DFT results

Compound & Space group & Theory & Calculated smallest direct gap [eV] \\
\hline
Mg$_{5}$ZnSe$_{6}$ & Cmmm & DFT-PBE & 0.765 \\